Calculated properties

* 4H-silicon carbide (P6_3mc, #186), F atom occupying a C lattice site paired with a vacant Si site, 4H polytype, charge -2, spin 1/2, on the hexagonal site of Si and the quasi-cubic site of C, about C1 symmetry, nucleus: Si with 4 C at 1.83 to 1.92 Å, 1.83 Å from the atom with the most spin: PBEsol on HSE06 geometries net spin within the atom's Voronoi cell 0.014 electrons
* reaction SiCl3OH* → SiCl2OH* + Cl* on Ru/Si-terminated CsCl-type RuSi(110): harmonic transition-state theory on RPBE//rev-vdW-DF2 (remark: the reactant is unbound in this method, so this means little) 200 °C forward rate constant, log10(k/s⁻¹) 2.2, 300 °C forward rate constant, log10(k/s⁻¹) 3.9, 400 °C forward rate constant, log10(k/s⁻¹) 5.1
* nitrogen substituting for oxygen in amorphous indium gallium oxide with In:Ga = 3:1, at an O site originally bonded to Ga at 1.84 Å, Ga at 1.88 Å, In at 2.18 Å: DD-PBE0 (remark: a learned potential made the glass; not checked against measurements, and a related check on crystals missed; one site in one model) reaction energy for filling the oxygen vacancy with ½N2 (charge state 0 → -1, Fermi level at the CBM, negative if favorable) -0.13 eV, reaction energy for filling the oxygen vacancy with ½N2 (charge state +2 → -1, Fermi level at the CBM, negative if favorable) -0.54 eV
* AlN (aluminum nitride), Tc atom occupying an Al lattice site, in its lowest form at each charge: r2SCAN (remark: not checked against measurements) trap level E_t − E_v (0/+1) 2.40 eV, d(E_T − E_V)/dp, +1/0 level 0 meV/GPa, pressure coefficient of the (+1/0) transition level relative to the conduction band, as depth below the CBM 42 meV/GPa
* Si (silicon), vanadium interstitial defect, charge +2, 3 unpaired electrons, no free-carrier scattering, 1e20 defects/cm³: r2SCAN + T-matrix and Boltzmann transport (remark: this method missed its lab check on dopants that give free carriers; leaves out scattering by the defect's spin or reorientation) lattice thermal conductivity at 300 K with defect scattering from force-constant changes only (defect mass neglected) 120 W/(m K)
* the gas-phase ion-pair formation e⁻ + MnCl(CO)2 → Mn(CO)2⁺ + Cl⁻ + e⁻: CCSD(T)//ωB97X-D3(BJ) (remark: not checked against measurements) reaction threshold energy from thermochemistry at 0 K 7.27 eV
* tetragonal (P42/nmc) Hf0.5Zr0.5O2 with W on 6.25% of the cation sites and compensating vacancies on 3.12% of the cation sites, stress-free, one quasi-random Zr15Hf14W2O64 cell: r2SCAN+rVV10 (remark: this method missed its lab check; the tetragonal cell is distorted, and is tetragonal only on average) energy above the polar orthorhombic phase (Pca2_1) 17.2 meV per formula unit
* Sr3Ti2O7 in the Ruddlesden-Popper structure with 2 substitutional Ba on the Sr sublattice per 2-formula-unit cell, lowest arrangement found, stress-free, space group I4/mmm, the ideal Ruddlesden-Popper cell's axes a ≤ b: LDA (remark: not checked against measurements) unit-cell edge length a 3.889 Å, cell length b 3.889 Å, c 20.200 Å, volume per formula unit 152.74 Å^3, mean metal–anion–metal bridging angle between octahedra 179.5 degrees